First-principles data

Within PET-MAD-S 1.6 (machine-learned potential), the (0001) surface of D019 YAl3 [P63/mmc] (4.6 Å film) is found to have a surface energy of 1.29 J/m². Within DFT-LDA, the (100) surface plane of CaMoS<sub>2</sub>Cl [I-4m2, no. 119] (d<sub>slab</sub> = 3.8 Å) is found to have a surface energy of 0.83 J/m². The (11-20) surface plane of Ti<sub>2</sub>NO [R-3m, no. 166] (d<sub>slab</sub> = 7.5 Å) was studied in DFT (PBE) (remark: doubtful: it includes the strain energy of another functional's geometry), where its surface energy equals 2.31 J/m². Within EAM (force field), the (111) surface of Pd [Fm-3m] (4.5 Å film) is found to have a surface energy of 1.19 J/m². In the lab, Pd (fcc, Fm-3m) shows a mean surface energy of 2.1 J/m². The (11-20) surface plane of CoNi [P-6m2, no. 187] (d<sub>slab</sub> = 7.3 Å) was studied in DFT (PBEsol), where its surface energy equals 2.94 J/m². Within DFT (PBE), the (001) surface of RuCo [P2/m] (19.1 Å film) is found to have a surface energy of 2.29 J/m². The (11-20) surface plane of Ta<sub>2</sub>W<sub>2</sub>CN<sub>3</sub> [P3m1, no. 156] (d<sub>slab</sub> = 7.3 Å) was studied in DFT (PBE) (remark: doubtful: it includes the strain energy of another functional's geometry), where its surface energy equals 2.91 J/m². Within DFT (PBE), the (10-10) surface of Cu2Al3 [P-3m1] (7.2 Å film) is found to have a surface energy of 1.39 J/m². The (101) surface plane of BaCr<sub>2</sub>As<sub>2</sub> [I4/mmm, no. 139] (d<sub>slab</sub> = 11.5 Å) was studied in DFT (PBE) (remark: not the ground state; doubtful: it includes the strain energy of another functional's geometry), where its surface energy equals 0.92 J/m². The (001) surface plane of SbTe<sub>2</sub>I [Pmma, no. 51] (d<sub>slab</sub> = 5.7 Å) was studied in DFT (r2SCAN) (remark: doubtful: it includes the strain energy of another functional's geometry), where its surface energy equals 0.23 J/m². The (100) surface plane of stishovite (silicon dioxide) [P4<sub>2</sub>/mnm, no. 136] (d<sub>slab</sub> = 8.4 Å) was studied in PBEsol+D3(BJ) (remark: doubtful: it includes the strain energy of another functional's geometry), where its surface energy equals 1.74 J/m². In experiments on SiO2 (phase not stated), the mean surface energy is 0.287 J/m² (surface free energy in vacuo). The (010) surface of Cd3SSeTe [Cm] (4.3 Å film) was studied in DFT (PBEsol), where its surface energy equals 0.27 J/m². The (100) surface plane of In<sub>2</sub>AlN<sub>3</sub> [Cmc2<sub>1</sub>, no. 36] (d<sub>slab</sub> = 15.3 Å) was studied in SevenNet-l3i5 (machine-learned potential), where its surface energy equals 1.31 J/m². Within PET-OMAD-S (machine-learned potential), the (100) surface plane of ZrHfSe<sub>4</sub> [I-4m2, no. 119] (d<sub>slab</sub> = 10.5 Å) is found to have a surface energy of 0.36 J/m². The (100) surface plane of β-tin (d<sub>slab</sub> = 8.9 Å) was studied in DFT (PBE), where its surface energy equals 0.42 J/m². Experiment gives Sn (I41/amd) a mean surface energy of 0.673 J/m² (at melting point, in vacuum, zero creep). The (001) surface plane of α-tellurium dioxide (d<sub>slab</sub> = 9.3 Å) was studied in PBE+D3(BJ), where its surface energy equals 0.92 J/m². Within PW91, the (100) surface plane of t-zirconium dioxide (d<sub>slab</sub> = 5.4 Å) (remark: doubtful: it includes the strain energy of another functional's geometry) is found to have a surface energy of 1.65 J/m². When ZrO2 (tetragonal, P42/nmc) is measured, the mean surface energy is 0.9 J/m² (powder, nanostructure, surface enthalpy, nanocrystalline, area from XRD crystallite size, oxide melt solution calorimetry). Within DFT (PBEsol), the (11-20) surface plane of Pb<sub>2</sub>SeTe [R-3m, no. 166] (d<sub>slab</sub> = 6.6 Å) is found to have a surface energy of 0.54 J/m². Within DFT (PBE), the (100) surface of PdNiGe2 [Pmn21] (3.5 Å film) (remark: doubtful: it includes the strain energy of another functional's geometry) is found to have a surface energy of 0.92 J/m². Within DFT (PBEsol), the (11-20) surface plane of InGaNSb [P3m1, no. 156] (d<sub>slab</sub> = 7.8 Å) is found to have a surface energy of 0.22 J/m². Within DFT (r2SCAN), the (10-10) surface plane of wurtzite cadmium selenide [P6<sub>3</sub>mc, no. 186] (d<sub>slab</sub> = 18.6 Å) (remark: doubtful: it includes the strain energy of another functional's geometry) is found to have a surface energy of 0.33 J/m². The (0001) surface plane of WMo<sub>2</sub> [P-3m1, no. 164] (d<sub>slab</sub> = 8.2 Å) was studied in r²SCAN+rVV10 (remark: doubtful: it includes the strain energy of another functional's geometry), where its surface energy equals 3.71 J/m². Within DFT (PBEsol), the (001) surface plane of lacunar spinel Mo<sub>4</sub>GaS<sub>8</sub> [F-43m, no. 216] (d<sub>slab</sub> = 14.5 Å) is found to have a surface energy of 0.53 J/m². Within PBEsol+SOC, the (0001) surface of rhombohedral Bi [R-3m] (7.8 Å film) (remark: doubtful: it includes the strain energy of another functional's geometry) is found to have a surface energy of 0.25 J/m². In the lab, Bi (phase not stated) shows a mean surface energy of 0.5 J/m² (513 K).